{"compound": "PbCdS2", "space_group": "P3m1", "method": "HSE", "calculated direct gap Eg,dir [eV]": 2.576}
{"compound": "MgGeO3", "space_group": "Cm", "system": "+0.5% uniaxial strain along [100]", "method": "r²SCAN", "remark": "doubtful: the result may have an error that comes from the set-up or the analysis", "maximum distance from O to its first-shell neighbors [Å]": 2.158}
{"compound": "NaCl-type sodium iodide", "system": "[111] axis strained uniaxially by -3%", "method": "MACE-MPA-0 (machine-learned potential)", "softest optical mode frequency at q = 0 (negative if unstable) [1/cm]": 98.60}
{"compound": "scandium aluminate", "space_group": "R32", "system": "[0001] axis strained uniaxially by +2.4%", "method": "GGA-PBE", "cell parameter a [Å]": 5.081, "cell length c [Å]": 14.05, "volumetric mass density [g/cc]": 3.804, "average distance from each atom to its closest neighbor [Å]": 1.982, "shortest Sc–neighbor distance in the first coordination shell [Å]": 2.031, "maximum distance from Sc to its first-shell neighbors [Å]": 2.220, "expt.": "unstrained ScAlO3 (perovskite, Pnma): density = 4.28 g/cm³"}